DFT results

bare NiSi(010) slab cut from the Pnma cell with b as its shortest edge, reaction HfCl4 → HfCl3* + Cl* at a full inhibitor layer of butanethiol (bound by BuSH → C4H9S* + H*; 4.4 per nm²), less one molecule per cell,, 1.13 nm² cell by optB88-vdW//r2SCAN+rVV10 (remark: not checked against measurements; a higher saddle may lie on the way; other bonds change too; the reference layer relaxed to a lower form; the slab has a lower form) → transition-state energy referenced to the reactants at infinite separation -0.38 eV, reaction barrier from the adsorbed state 0.96 eV, transition-state energy difference between the inhibited and uninhibited surfaces (inhibited − uninhibited, each at its best site) 0.88 eV